Calculated properties

formula  symmetry  case  functional  remark  ²⁵Mg Fermi contact term a_iso [MHz]  magnesium-25 anisotropic HFCC b defined by A∥ = a_iso + 2b [MHz]
magnesium monoxide  Fm-3m  Mg vacancy defect (v_Mg), charge +1, spin 3/2, about C2v symmetry, nucleus: Mg with 6 O at 2.06 to 2.13 Å, 2.12 Å from the atom with the most spin, mean of 2 alike  DD-PBE0 on HSE06 geometries  HSE06, which gave the structure, may spread the hole too far; the isotropic part lacks core polarization  1.27  0.08
low quartz (silicon(IV) oxide)  -  vacancy–Mg defect pair (v_O–Mg_Si), charge +1, spin 1/2, about C1 symmetry, nucleus: Mg with 3 O at 1.80 to 1.96 Å, part of the defect, 1.96 Å from the atom with the most spin  r2SCAN on HSE06 geometries  HSE06, which gave the structure, may spread the hole too far; the isotropic part lacks core polarization  3.92  -0.20